Calculated properties

orthorhombic NbNi3 in Pmmn by DFT-r2SCAN → 1D u_rms(Nb) at 298 K 0.061 Å, 1D u_rms(Ni) at 298 K 0.068 Å